Sc4InGa2AlN8 (Cm) by PBEsol => ΔE$_{mix}$ vs. Cm Sc$_4$In$_3$AlN$_8$ and Cm Sc$_4$Ga$_3$AlN$_8$ 5.299 meV/atom